First-principles data

BeO₃Zn₂ [Imm2], T/K = 600 by DFT (r2SCAN) -> frequency at 50% cumulative lattice thermal conductivity 87 cm-1, frequency at 90% cumulative lattice thermal conductivity 262 cm-1
BaMgSe₃Sr [Pnma], T/K = 300 by r2SCAN+rVV10 -> frequency at 50% cumulative lattice thermal conductivity 42 cm-1, frequency at 90% cumulative lattice thermal conductivity 103 cm-1
Ba₂Br₂FH [P4̄m2], T/K = 300 by r2SCAN+rVV10 -> frequency at 50% cumulative lattice thermal conductivity 57 cm-1, frequency at 90% cumulative lattice thermal conductivity 98 cm-1
As2Se3 [C2/m], at 300 K by r2SCAN+rVV10 -> frequency at 50% cumulative lattice thermal conductivity 34 cm-1, frequency at 90% cumulative lattice thermal conductivity 101 cm-1
B₂CdO₅Sr [C2/c], T/K = 600 by DFT (r2SCAN) -> frequency at 50% cumulative lattice thermal conductivity 44 cm-1, frequency at 90% cumulative lattice thermal conductivity 136 cm-1
barium orthogermanate (Ba₂GeO₄) [Pnma], T/K = 600 by DFT (r2SCAN) -> frequency at 50% cumulative lattice thermal conductivity 36 cm-1, frequency at 90% cumulative lattice thermal conductivity 174 cm-1
CaLa₂O₆Pt [P2₁/c], T/K = 300 by DFT (r2SCAN) -> frequency at 50% cumulative lattice thermal conductivity 50 cm-1, frequency at 90% cumulative lattice thermal conductivity 138 cm-1
Cd₂Sb₂Sr [P3̄m1], T/K = 300 by r2SCAN+rVV10 -> frequency at 50% cumulative lattice thermal conductivity 30 cm-1, frequency at 90% cumulative lattice thermal conductivity 66 cm-1
Ca₃F₈Sr [Pm3̄m], T/K = 600 by DFT (r2SCAN) -> frequency at 50% cumulative lattice thermal conductivity 86 cm-1, frequency at 90% cumulative lattice thermal conductivity 252 cm-1
AlBa₂InSe₅ [Cmc2₁], T/K = 300 by r2SCAN+rVV10 -> frequency at 50% cumulative lattice thermal conductivity 33 cm-1, frequency at 90% cumulative lattice thermal conductivity 125 cm-1
Cu₂S₃SeSiZn [Cm], T/K = 300 by DFT (r2SCAN) -> frequency at 50% cumulative lattice thermal conductivity 36 cm-1, frequency at 90% cumulative lattice thermal conductivity 65 cm-1
Ba₃O₉Rh₂ [R3̄c], T/K = 300 by DFT (r2SCAN) -> frequency at 50% cumulative lattice thermal conductivity 46 cm-1, frequency at 90% cumulative lattice thermal conductivity 158 cm-1